r2SCAN+rVV10 gives a surface Al atom (bonded to 6 Ni and 3 Al, and to Cl of the adsorbate; 0.2 Å above the adsorbate-free surface's top heavy atom; one of 4 alike) beside reacted SnCl4 (split into Cl3Sn (on Al and Ni) and Cl (on Al and Ni)) on bare NiAl(110) surface (adsorbed at a surface density of 1.08 × 10¹⁴ per cm²) (remark: other products may be lower) a shortest Al-Ni bond distance of 2.48 Å, a length of the longest aluminum–nickel bond of 2.67 Å, a lower end of the Al–Al bond-length range of 2.86 Å, a length of the longest aluminum–aluminum bond of 3.01 Å and an Al–Cl bond length to the adsorbate of 2.27 Å.